Calculated properties

| crystal | space group | case | theory | remark | ΔEf [eV] |
|---|---|---|---|---|---|
| BiSb₃Te₆ | Cm | neutral Bi-on-Te antisite (next to 2 Sb), pure-element reservoirs, 30-atom supercell | PET-OMat-S (machine-learned potential) | doubtful: it includes the strain energy of another functional's geometry | 0.06 |
| GeCrTe3 | R-3 | neutral Cr interstitial, 30-atom cell, from the pure elements | PET-OMat-S (machine-learned potential) | doubtful: it includes the strain energy of another functional's geometry | 0.88 |
| GeO₈SiZr₂ | I-4 | neutral Ge-on-Zr antisite (site 2 of 2), pure-element reservoirs, 24-atom supercell | SevenNet-l3i5+D3(BJ) (machine-learned potential) | - | 7.95 |
| MnFe3 | P4/mmm | neutral Fe vacancy (next to 8 Fe), 32-atom cell, Mn-rich | DFT-PBEsol | - | 2.70 |
| GeO₈Si₃ | Cmmm | neutral Si vacancy (site 1 of 2), pure-element reservoirs, 24-atom supercell | SevenNet-0+D3(BJ) (machine-learned potential) | - | 15.32 |
| α-cristobalite silicon dioxide | - | neutral O vacancy, 24-site supercell, μ_Si at the Si-rich limit | DFT-r2SCAN | doubtful: it includes the strain energy of another functional's geometry | 1.06 |
| BeMgS₄Zn₂ | R3m | neutral Mg vacancy, pure-element reservoirs, 32-atom supercell | PBEsol+D3 | doubtful: it includes the strain energy of another functional's geometry | 5.42 |
| Au₂P₃ | C2/m | neutral P vacancy (3-fold site), 30-site supercell, μ_Au at the Au-rich limit | DFT-PBE | doubtful: it includes the strain energy of another functional's geometry | 1.37 |
| Hf6O | P-31c | neutral O vacancy, 42-atom cell, Hf-rich | DFT-PBEsol | - | 0.12 |
| orthorhombic tungsten diphosphide | - | neutral P vacancy (5-fold site), 36-site supercell, μ_P at the P-rich limit | PET-OMat-S (machine-learned potential) | - | 2.65 |
| LaYAl6 | P-6m2 | neutral Al interstitial, 48-atom cell, from the pure elements | DFT-PBE | doubtful: it includes the strain energy of another functional's geometry | 2.28 |
| Si₄TiZr | Amm2 | neutral Si vacancy (site 4 of 4), pure-element reservoirs, 30-atom supercell | MACE-MPA-0 (machine-learned potential) | - | 1.88 |
| Al₆As₄PSb | P3m1 | neutral As vacancy (site 3 of 4), pure-element reservoirs, 48-atom supercell | DFT-PBEsol | doubtful: it includes the strain energy of another functional's geometry | 3.90 |
| Ge₃Si | P-1 | neutral interstitial Ge, 32-site supercell, μ_Ge at the Ge-rich limit | DFT-PBE | doubtful: it includes the strain energy of another functional's geometry | 4.27 |
| Ba₂O₆TiZr | Fm-3m | neutral Ba vacancy, pure-element reservoirs, 40-atom supercell | WC | doubtful: it includes the strain energy of another functional's geometry | 9.34 |
| PdSeS | P21/c | neutral Pd vacancy (site 2 of 2), 24-atom cell, from the pure elements | rev-vdW-DF2 | - | 1.31 |
| MgBe3O4 | Cm | neutral Be vacancy (site 1 of 3), 32-atom cell, from the pure elements | DFT-PBE | doubtful | 7.91 |
| N₂TiZr | P-6m2 | neutral N vacancy, pure-element reservoirs, 36-atom supercell | PET-OMat-S (machine-learned potential) | - | 3.08 |
| HfZrSe3Te | P3m1 | neutral Se vacancy (site 3 of 3), 24-atom cell, from the pure elements | SevenNet-0 (machine-learned potential) | doubtful: it includes the strain energy of another functional's geometry | 2.55 |
| HfPtS₆Zr | - | neutral S-on-Pt antisite in a sheet, pure-element reservoirs, 36-atom supercell | DFT-PBE | - | 2.13 |
| BiGeSbTe₄ | R3m | neutral Sb vacancy, pure-element reservoirs, 28-atom supercell | PET-MAD-S 1.6 (machine-learned potential) | doubtful: it includes the strain energy of another functional's geometry | 0.76 |
| HLuS | P4/nmm | neutral interstitial H, pure-element reservoirs, 24-atom supercell | WC | doubtful: it includes the strain energy of another functional's geometry | 1.65 |
| Al₂NP | P3m1 | neutral N-on-P antisite, pure-element reservoirs, 36-atom supercell | DFT-PBEsol | - | -2.11 |
| GeSi₁₁ | C2 | neutral Si vacancy (site 1 of 6), 36-site supercell, μ_Si at the Si-rich limit | MACE-MPA-0 (machine-learned potential) | - | 2.42 |